Crystal; Symmetry; System; Method; Remark; Result
gas-phase dissociative electron attachment e⁻ + GaMe2Et → GaMe2 + C2H5⁻; -; -; ωB97M-V//ωB97X-D3(BJ); not checked against measurements; 0 K thermochemical threshold energy 3.25 eV
ZnO (bulk); P63mc; etch reaction ZnO(s) + 2 HCl(g) + DME(g) → ZnCl2(DME)(g) + H2O(g) (DME = 1,2-dimethoxyethane); rev-vdW-DF2//r2SCAN+rVV10; only r2SCAN+rVV10 has a lab check's verdict; overall reaction energy per removed atom -1.07 eV
the gas-phase reaction HfCp2(OMe)2 → HfCp2(OMe) + OMe; -; -; a collision-limit estimate on ωB97M(2)//PBE0-D3(BJ); not checked against measurements; "log10 of an upper bound on the high-pressure rate constant in s⁻¹ at 200 °C -27.3; log10 of an upper bound on the high-pressure rate constant in s⁻¹ at 300 °C -19.2; log10 of an upper bound on the high-pressure rate constant in s⁻¹ at 400 °C -13.5"
HfSiO4; I41/amd; Mo on Si's site; DD-RSH-CAM; -; emission FWHM at room temperature for electron capture in charge state +1 0.85 eV
Nb-doped 2H-WSe2 (P63/mmc, 12.5% of W sites substituted, 2.0×10²¹ cm⁻³); -; bulk layered compound, periodic impurities in the neutral charge state, lattice vectors from r2SCAN+rVV10 before doping, SOC off; HSE06 on r2SCAN+rVV10 geometries; this method missed its lab check; "optical effective mass along c of the undoped host in the rigid-band approximation at the same hole concentration 1.50 m_e; optical (conductivity) effective mass of holes normal to the c axis (undoped host, RBA, same carrier density) 0.687 m_e"
Ir; Fm-3m; close-packed B-type step (triangular microfacet) on the (111) surface, vicinal model: unreconstructed (775), single-height steps, terrace width = 14.9 Å; LDA on rescaled PBEsol geometries; the same calculation in r2SCAN+rVV10 missed its lab check; "energy to form one repeat length of step edge 673 meV; step energy per unit length 248.7 meV/Å"
ceria (CeO2); Fm-3m; nitrogen in an interstitial position (N_i); HSE06; "a lower state may be missing; this method missed its lab check on levels"; FWHM at room temperature of the luminescence from hole capture by a centre of charge +1 0.68 eV
AlMe3 adsorbed on Ge(100)-(2×1), with one SH and one H on each dimer, and every SH on the same side of the row; -; molecular adsorption, coverage 0.78 nm⁻²; RPBE-D3//r2SCAN+rVV10; "not checked against measurements; counts from the monomer, though the vapour can be largely dimers; at best metastable, as a reacted form is lower in r2SCAN+rVV10"; adsorption energy (negative if bound) -0.72 eV
m-ZrO2 (001) slab in vacuum (P21/c, 6 cation layers); -; double-sided HF adsorption, 1 per side per 27 Å² cell; r2SCAN+rVV10; not checked against measurements; "average bond length of 2-fold coordinated surface F 2.15 Å; average Bader charge of 2-fold coordinated surface F -0.76 e; average bond length of 2-fold coordinated surface O 1.99 Å; average Bader charge of 2-fold coordinated surface O -1.22 e; average bond length of 3-fold coordinated surface O 2.12 Å; average Bader charge of 3-fold coordinated surface O -1.32 e"
the reaction CH3C(O)O* → CH2C(O)O* + H* on Mo(111); -; -; r2SCAN+rVV10//rev-vdW-DF2; not checked against measurements; reaction energy E_rxn, non-interacting separate adsorbates -0.43 eV
gaseous CoBr; -; name: cobalt monobromide; ωB97M-V//ωB97X-D3(BJ); "not checked against measurements; a ground state's spin is unsure"; "EA_adiab 1.37 eV; vertical electron detachment energy of the anion 1.52 eV"
wurtzite AlN; P63mc; interstitial Mn, in the lowest form on its migration path; PBEsol; "the supercell may bias an open shell's anisotropy; not checked against measurements"; "lowest principal value of the force dipole tensor at defect charge q = +2, Fermi level at the top of the valence band (positive when it dilates the crystal) 9.1 eV; intermediate principal double-force moment of the defect (elastic dipole, positive = expansive), charge +2, Fermi level at the top of the valence band 11.3 eV; P_1 in the +2 charge state for E_F = E_v (elastic dipole principal values ordered P_1 ≥ P_2 ≥ P_3, positive for dilatation of the crystal) 28.1 eV"
dissociation of SiCl3OC(CH3)(CHC(CH3)(O))* into acac* and SiCl3* on Si-terminated CoSi2(111); -; acac: acetylacetonate; optB88-vdW//rev-vdW-DF2; "the same calculation in rev-vdW-DF2 missed its lab check; DFT didn't follow the whole path"; transition-state energy relative to the gas-phase reactant 0.07 eV
beta-Si3N4; -; antimony-on-nitrogen substitution (Sb_N), at the N site with 3 Si neighbors (average distance 1.74 Å), spin moment 0 μB in the +2 charge state and 1 μB in the +1 charge state, with the +2 charge state in a metastable structure; r2SCAN + one-dimensional multiphonon theory with HSE06 coupling; "it has rearranged away from the named sites; one charge is never the lowest (negative U); depends on where the coupling is taken; such values missed their lab check badly, and real capture can be far faster"; hole-capture cross section of the +1 charge state at room temperature, direct multiphonon process 8.2e-19 cm²
pristine TiN(100); -; "surface Ti atom (bonded to 5 N, and to Xe of the adsorbate; 0.1 Å below the adsorbate-free surface's top heavy atom) beside reacted XeF2 (split into Xe (on Ti) and 2 × F (on Ti)), surface concentration Γ = 0.86 nm⁻²"; r2SCAN+rVV10; other products may be lower; "min. Ti-N bond distance 2.01 Å; largest bond length d(Ti–N) 2.12 Å; r(Ti_surf–Xe_ads) 3.26 Å"
In-doped wurtzite AlN with In on 16.7% of cation sites; -; film orientation (0001), biaxial strain -2%, one Al40In8N48 SQS, switching path: uniform, via layered hexagonal; r²SCAN; not checked against measurements; "ΔE_sw (switching barrier) 656.2 meV per formula unit; relative energy of the reversed state (initial state = 0, dopants not redistributed) 0.4 meV per formula unit; switched charge density along c divided by two (P_s) 139.4 μC cm⁻²"